Calculated properties

[HSE06] substitutional N on an O site near the amorphous HfO2/amorphous InGaZn4O7 interface, 2.8 Å from interface 2 in a-HfO2, coordinated by 3 Hf and 1 Zn (remark: one site in one model; a metastable level; includes a wider rearrangement of the stack; this method missed its lab check): transition level above valence band of amorphous InGaZn4O7 (+3/+2) = 1.53 eV, transition level below conduction band of amorphous InGaZn4O7 (+3/+2) = 0.94 eV, transition level above valence band of amorphous HfO2 (+3/+2) = 1.47 eV, transition level below conduction band of amorphous HfO2 (+3/+2) = 4.08 eV